First-principles data

HSE06 gives P2PtSi4 (Cm) a ΔHf of -0.39 eV/atom. r2SCAN gives B7Co4Nb3 (Cmcm) a ΔHf of -0.57 eV/atom. r2SCAN predicts that B2Ir5Sc2Si (P4/mbm) has a ΔHf of -0.93 eV/atom. HSEsol predicts that Ba3Cl3CsSn (Pm-3m) has a ΔHf of -1.80 eV/atom. PBE predicts that Heusler Co2SnZr (Fm-3m) has a ΔHf of -0.39 eV/atom. PBE gives F7YZr (Imma) a ΔHf of -3.83 eV/atom. r²SCAN+rVV10 gives Ag2RbSbTe4 (I-42m) a ΔHf of -0.25 eV/atom. HSEsol gives rhombohedral zinc indium sulfide a ΔHf of -0.71 eV/atom. HSEsol gives CuLiO2 (I4_1/a) a ΔHf of -1.06 eV/atom. r²SCAN+U predicts that barium monoferrite (Cc) has a ΔHf of -2.11 eV/atom. r2SCAN predicts that ZrMnGe (Pnma) has a ΔHf of -0.71 eV/atom. PBE predicts that RbYO2 (P63/mmc) has a ΔHf of -2.69 eV/atom. r²SCAN+rVV10 predicts that Cl6HgPdRb2 (I4/m) has a ΔHf of -1.43 eV/atom. r2SCAN gives AgHoSe2 (P3m1) a ΔHf of -1.41 eV/atom. r²SCAN+U predicts that Cl6HgRb2V (P-3m1) has a ΔHf of -1.62 eV/atom. r²SCAN+rVV10 predicts that K2Ga2Te3 (C2/m) has a ΔHf of -0.85 eV/atom.